B3LYP predicts that Ba2Ag2AsP (P-6m2) has a calculated minimum direct energy gap of 0.958 eV.
LDA gives YTlSTe (R3m) a calculated minimum direct energy gap of 1.817 eV.